Simulation summary

HSE run on HfWO5 in #6, neutral missing O atom (site 5 of 10), 28-atom cell, chemical potentials of the pure elements (remark: doubtful: it includes the strain energy of another functional's geometry) finished: formation energy E_f = 3.86 eV
GGA-PBEsol run on GaGeSb in P-3m1, neutral Sb vacancy, 24-atom cell, from the pure elements finished: formation energy E_f = 2.14 eV